First-principles data

CeGeSi (I4₁md) by r2SCAN meta-GGA -> modulus of rigidity (G) 22 GPa, E 59 GPa
Rb₂Zn₃SiAs₄ (C222) by r2SCAN+rVV10 -> modulus of rigidity (G) 20 GPa, E 51 GPa